First-principles data

| Compound | Case | Theory | Remark | Result |
|---|---|---|---|---|
| α-cristobalite SiO2(101) surface with 4.9 single silanol groups/nm² | reaction O-Si(OEt)3* + N2H4 → O-Si(OEt)2(NHNH2)* + EtOH (co-reactant's ligand exchange; following O-H* + Si(OEt)4 → O-Si(OEt)3* + EtOH; the grafted Si is bonded to one O of the surface), slab area 1.63 nm² per cell | transition-state theory on r2SCAN+rVV10 | this method missed its lab check on barriers; a higher saddle may lie on the way; the products lie above the transition state | log10 of the barrier-crossing rate in s⁻¹ per vacant site from the gas phase at 200 °C and 1 Torr -3.7; log10 of the barrier-crossing rate in s⁻¹ per vacant site from the gas phase at 300 °C and 1 Torr -3.0; log10 of the barrier-crossing rate in s⁻¹ per vacant site from the gas phase at 400 °C and 1 Torr -2.4; common logarithm of the rate coefficient in s⁻¹ for reaction from the adsorbed state at T = 100 °C -5.1; common logarithm of the rate coefficient in s⁻¹ for reaction from the adsorbed state at T = 200 °C -1.7; common logarithm of the rate coefficient in s⁻¹ for reaction from the adsorbed state at T = 300 °C 0.6 |
| silicon (111) with a full monolayer of CH3, one on each top-layer atom | etch step (*Si)3Si(CH3) + HCl(g) → (*Si)3SiCl + CH4(g) (HCl replacing CH3), supercell cross-section 1.15 nm² | transition-state theory on RPBE//r2SCAN+rVV10 | r2SCAN+rVV10 missed its lab check on barriers; a lower path may exist | log₁₀ of the barrier-crossing rate (s⁻¹ per free site) from the gas phase at 25 °C and 1 Torr -45.3; log₁₀ of the barrier-crossing rate (s⁻¹ per free site) from the gas phase at 250 °C and 1 Torr -24.2; log₁₀ of the barrier-crossing rate (s⁻¹ per free site) from the gas phase at 600 °C and 1 Torr -13.0 |